Calculated properties

DFT (PBEsol) predicts that chalcopyrite silver indium sulfide ((001)-plane biaxial strain: -4.5%, cell clamped out of plane) has a calculated lowest direct bandgap of 0.425 eV. Experimentally, unstrained AgInS2 (chalcopyrite, I-42d) has a band gap of 1.9 eV.
DFT (PBEsol) gives AlInMgSe4 in I-4 an average electron effective mass of 0.19 m_e.
DFT (r2SCAN) gives ZnBaOTe in P6_3mc a lowest zone-center optical phonon frequency (negative if imaginary) of 39.12 1/cm, an average ε_∞ of 5.498, a mean long-wavelength refractive index of 2.345 and an extraordinary minus ordinary refractive index of -0.312.
rev-vdW-DF2 predicts that PtHf3S3Se5 in P3m1 ((0001) biaxial strain, ε = -1%) (remark: doubtful: the gap is so narrow that the bands may be crossed or inverted) has a calculated band gap E_g of 0.05 eV.
DFT (PBEsol) predicts that MgPb3Se4 in R-3m has an arithmetic mean of the Voigt and Reuss shear moduli of 28.43 GPa, a VRH-averaged elastic modulus E of 72.99 GPa, an elastic stiffness coefficient c11 of 88.18 GPa, an elastic stiffness coefficient c12 of 35.41 GPa and an elastic stiffness coefficient c13 of 43.56 GPa.
SevenNet-0 (machine-learned potential) gives HfSiC2 in R3m a heat of formation of -0.19 eV/atom.
DFT (PBEsol) gives LiAu3Lu4 in P4/mmm a DOS near E_F (about ±0.2 eV) of 0.525 states/eV per atom, an arithmetic mean of the Voigt and Reuss shear moduli of 39.09 GPa, a VRH-averaged elastic modulus E of 99.57 GPa, an elastic stiffness coefficient c11 of 131.7 GPa, an elastic stiffness coefficient c12 of 55.69 GPa and an elastic stiffness coefficient c13 of 47.32 GPa.
rMS-RPBEl predicts that AlAg2Ca3 in P4/mmm has a DOS near E_F (about ±0.2 eV) of 0.640 states/eV per atom.
hybrid DFT (HSE06) predicts that Ag2AuPt in R3m has a calculated band gap E_g of 0.00 eV.
MN12-L gives cobalt mononitride (CoN) in F-43m (at 12 GPa) a DOS near E_F (about ±0.2 eV) of 0.730 states/eV per atom and an average Fermi velocity of 4.761 10⁵ m/s.
rev-vdW-DF2 predicts that NbTaCSe2 in P3m1 has a bulk modulus B of 67 GPa.
MS1 predicts that ScRhGa5 in P4/mmm has a DOS near E_F (about ±0.2 eV) of 0.294 states/eV per atom.